Simulation summary

Calculations on the reaction SiCl* + H* → HCl* + Si* on Si-terminated CoSi2(111) with rev-vdW-DF2 yield a length of the breaking Si-Cl bond in the transition state of 2.64 angstrom, a Cl–H distance in the transition state, forming bond of 1.59 angstrom, a modulus of the imaginary harmonic frequency of the transition structure on a rigid slab of 800 cm-1, a net adsorbate charge at the transition state from Bader analysis of 0.06 e and a ZPVE correction to the forward barrier height of -0.12 eV.

Calculations on SiCl4(a) → SiCl3(a) + Cl(a) on the W(110) facet with rev-vdW-DF2 (remark: the saddle is mainly another motion than the bond's breaking) yield a length of the breaking Si-Cl bond in the transition state of 2.08 angstrom, a modulus of the imaginary harmonic frequency of the transition structure on a rigid slab of 128 cm-1, a net adsorbate charge at the transition state from Bader analysis of -0.26 e and a ZPVE correction to the forward barrier height of -0.01 eV.

With rev-vdW-DF2, we obtain for SiClF3_ads → SiF3_ads + Cl_ads on silicon-terminated NiSi2(111) a length of the breaking Si-Cl bond in the transition state of 2.29 angstrom, a modulus of the imaginary harmonic frequency of the transition structure on a rigid slab of 129 cm-1, a net adsorbate charge at the transition state from Bader analysis of -0.41 e and a ZPVE correction to the forward barrier height of -0.04 eV.

With rev-vdW-DF2, we obtain for the elementary step *SiCl4 → *SiCl3 + *Cl on tetragonal-phase MoSi2(110) with mixed Mo/Si termination (remark: the barrier may be too low, as DFT didn't follow the whole path) a length of the breaking Si-Cl bond in the transition state of 4.05 angstrom, a modulus of the imaginary harmonic frequency of the transition structure on a rigid slab of 31 cm-1, a net adsorbate charge at the transition state from Bader analysis of -1.12 e and a ZPVE correction to the forward barrier height of 0.00 eV.

Calculations on the elementary step *SiCl4 → *SiCl3 + *Cl on the Si/Ti-terminated (131) facet of TiSi2 (C54 structure, a < b < c) with rev-vdW-DF2 yield a length of the breaking Si-Cl bond in the transition state of 2.24 angstrom, a modulus of the imaginary harmonic frequency of the transition structure on a rigid slab of 119 cm-1, a net adsorbate charge at the transition state from Bader analysis of -0.41 e and a ZPVE correction to the forward barrier height of -0.04 eV.

Calculations on the reaction SiH2Cl2* → SiH2Cl* + Cl* on Si-terminated ZrSi2(021) (axes c < a < b) with rev-vdW-DF2 (remark: DFT didn't follow the whole path) yield a length of the breaking Si-Cl bond in the transition state of 2.07 angstrom, a modulus of the imaginary harmonic frequency of the transition structure on a rigid slab of 51 cm-1, a net adsorbate charge at the transition state from Bader analysis of -0.17 e and a ZPVE correction to the forward barrier height of -0.03 eV.

Calculations on the surface dissociation step SiClF3* + * → SiF3* + Cl* on Ni/Si-terminated NiSi(111) with rev-vdW-DF2 yield a length of the breaking Si-Cl bond in the transition state of 2.12 angstrom, a modulus of the imaginary harmonic frequency of the transition structure on a rigid slab of 101 cm-1, a net adsorbate charge at the transition state from Bader analysis of -0.23 e and a ZPVE correction to the forward barrier height of -0.03 eV.

With rev-vdW-DF2, we obtain for *SiCl3N(C(CH3)(NCH3))(CH3) → *SiCl2N(C(CH3)(NCH3))(CH3) + *Cl on δ-Ni2Si(100) (Ni-term., b < a < c) (remark: DFT didn't follow the whole path) a length of the breaking Si-Cl bond in the transition state of 2.12 angstrom, a modulus of the imaginary harmonic frequency of the transition structure on a rigid slab of 57 cm-1, a net adsorbate charge at the transition state from Bader analysis of -0.09 e and a ZPVE correction to the forward barrier height of -0.01 eV.

With rev-vdW-DF2, we obtain for SiCl2F2* ⟶ SiClF2* + Cl* at the Si-terminated (011) facet of RhSi (MnP structure type, lattice constants b < a < c) a length of the breaking Si-Cl bond in the transition state of 2.15 angstrom, a modulus of the imaginary harmonic frequency of the transition structure on a rigid slab of 132 cm-1, a net adsorbate charge at the transition state from Bader analysis of -0.27 e and a ZPVE correction to the forward barrier height of -0.03 eV.

With rev-vdW-DF2, we obtain for SiCl2(a) → SiCl(a) + Cl(a) on the Ir(111) facet a length of the breaking Si-Cl bond in the transition state of 2.63 angstrom, a modulus of the imaginary harmonic frequency of the transition structure on a rigid slab of 128 cm-1, a net adsorbate charge at the transition state from Bader analysis of 0.65 e and a ZPVE correction to the forward barrier height of -0.02 eV.

With rev-vdW-DF2, we obtain for the surface step SiCl(ads) → Cl(ads) + Si(ads) on Mo3Si(110) with Si termination a length of the breaking Si-Cl bond in the transition state of 2.30 angstrom, a modulus of the imaginary harmonic frequency of the transition structure on a rigid slab of 51 cm-1, a net adsorbate charge at the transition state from Bader analysis of -0.36 e and a ZPVE correction to the forward barrier height of -0.02 eV.

Calculations on the reaction SiCl* → Cl* + Si* on Ru/Si-terminated CsCl-type RuSi(110) with rev-vdW-DF2 yield a length of the breaking Si-Cl bond in the transition state of 2.49 angstrom, a modulus of the imaginary harmonic frequency of the transition structure on a rigid slab of 91 cm-1, a net adsorbate charge at the transition state from Bader analysis of 0.04 e and a ZPVE correction to the forward barrier height of -0.03 eV.

With rev-vdW-DF2, we obtain for SiHCl(a) → SiH(a) + Cl(a) on the Ni(111) facet a length of the breaking Si-Cl bond in the transition state of 2.47 angstrom, a modulus of the imaginary harmonic frequency of the transition structure on a rigid slab of 98 cm-1, a net adsorbate charge at the transition state from Bader analysis of 0.22 e and a ZPVE correction to the forward barrier height of -0.01 eV.

Calculations on the reaction SiClCH2CHCH2* → SiCH2CHCH2* + Cl* on Co/Si-terminated CoSi(100) with rev-vdW-DF2 (remark: close to its periodic image, so may depend on the cell's size) yield a length of the breaking Si-Cl bond in the transition state of 3.83 angstrom, a modulus of the imaginary harmonic frequency of the transition structure on a rigid slab of 43 cm-1, a net adsorbate charge at the transition state from Bader analysis of -0.26 e and a ZPVE correction to the forward barrier height of -0.01 eV.

With rev-vdW-DF2, we obtain for SiCl3* → SiCl2* + Cl* on Si-terminated TiSi(210) (b < c < a) a length of the breaking Si-Cl bond in the transition state of 2.85 angstrom, a modulus of the imaginary harmonic frequency of the transition structure on a rigid slab of 103 cm-1, a net adsorbate charge at the transition state from Bader analysis of -0.89 e and a ZPVE correction to the forward barrier height of -0.01 eV.

With rev-vdW-DF2, we obtain for the reaction SiCl4* → SiCl3* + Cl* on Si-terminated Mo5Si3(110) a length of the breaking Si-Cl bond in the transition state of 2.23 angstrom, a modulus of the imaginary harmonic frequency of the transition structure on a rigid slab of 80 cm-1, a net adsorbate charge at the transition state from Bader analysis of -0.29 e and a ZPVE correction to the forward barrier height of -0.02 eV.